Si2NH7 in #4 / r2SCAN+D4 / volume 11.6 Å³/atom
Tb2NiN2 in I4/mmm / r2SCAN / volume 14.4 Å³/atom